First-principles data

Pt5Se7STe2 (space group No. 1) (middle impurity pair) was studied in LDA (remark: doubtful: it includes the strain energy of another functional's geometry), where its defect–defect interaction energy (negative if attractive) equals -0.001 eV.
Fe9ReGe8 (space group Cmmm) (close pair) was studied in MACE-MPA-0 (machine-learned potential), where its defect–defect interaction energy (negative if attractive) equals -0.445 eV.
Ca10InHg5 (space group Cmmm) (close pair) was studied in LDA (remark: doubtful: it includes the strain energy of another functional's geometry), where its defect–defect interaction energy (negative if attractive) equals -0.029 eV.
Within PET-MAD-S 1.6 (machine-learned potential), Mg10NiRh7Bi2 (space group No. 139) (two widely spaced dopants) is found to have a defect–defect interaction energy (negative if attractive) of -0.004 eV.
Mg8C8GeN15 (space group No. 1) (middle impurity pair) was studied in HISS (remark: doubtful: it includes the strain energy of another functional's geometry), where its defect–defect interaction energy (negative if attractive) equals -3.224 eV.
Within r²SCAN, Hg2B23P10As10Sb5 (space group No. 5) (two widely spaced dopants) (remark: doubtful: the reference from which the result counts may be unsound) is found to have a defect–defect interaction energy (negative if attractive) of -0.742 eV.
Cu4Zn2Sn2TeS5Se2 (space group No. 1) (middle impurity pair) was studied in WC (remark: doubtful: it includes the strain energy of another functional's geometry), where its defect–defect interaction energy (negative if attractive) equals 0.035 eV.
Ti7FeIn4N4 (space group No. 187) (two widely spaced dopants) was studied in rMS-RPBEl (remark: doubtful: it includes the strain energy of another functional's geometry), where its defect–defect interaction energy (negative if attractive) equals -0.085 eV.
FeCo11Ni3Cu3 (space group No. 8) (close dopant pair) was studied in EAM (force field), where its defect–defect interaction energy (negative if attractive) equals 0.007 eV.
Within MS-B86bl, Mg7BiTe8 (space group No. 115) (two widely spaced dopants) (remark: doubtful: the cell, or its vacuum, may be too small for this result) is found to have a defect–defect interaction energy (negative if attractive) of -0.358 eV.
V8CdIr7 (space group No. 107) (middle impurity pair) was studied in HSE06 (remark: doubtful: it includes the strain energy of another functional's geometry), where its defect–defect interaction energy (negative if attractive) equals 1.173 eV.
Within PBEsol+U, Zn4In4PO9 (space group No. 8) (two widely spaced dopants) (remark: doubtful: it includes the strain energy of another functional's geometry) is found to have a defect–defect interaction energy (negative if attractive) of -0.680 eV.